Simulation summary

## layered LiTiO2, spin-unpolarized
r2SCAN results
enthalpy of formation: -2.83 eV atom⁻¹

## Ge(TeO3)2 (P21/c)
r²SCAN+rVV10 results
enthalpy of formation: -1.37 eV atom⁻¹

## ThBeSi (P63/mmc)
PBE results
enthalpy of formation: -0.66 eV atom⁻¹

## MgRh4SbAs2 (P4/mmm)
PBE results
enthalpy of formation: -0.44 eV atom⁻¹

## Nb4Co2C (Fd-3m)
r2SCAN results
enthalpy of formation: -0.30 eV atom⁻¹

## Fe2O3 (C2/m)
r²SCAN+U results
enthalpy of formation: -1.54 eV atom⁻¹
observed: Fe2O3 (R-3c): formation enthalpy = -824.2 kJ/mol

## BaLaMgTaO6 (I-4)
r2SCAN results
enthalpy of formation: -3.37 eV atom⁻¹

## Na2SrSiO4 (P213)
r2SCAN results
enthalpy of formation: -2.64 eV atom⁻¹